{"formula": "bromine-covered silicon (001) 2×1 surface", "case": "neutral S atom on Si's site, 2.36 nm² slab cell", "xc": "HSE06-D3(BJ)//r2SCAN+rVV10", "remark": "r2SCAN+rVV10 missed its lab check; includes a rearrangement of the surface; other bonds change too", "E_seg, 9th → 1st (outermost) layer (negative if favorable) [eV]": -0.03}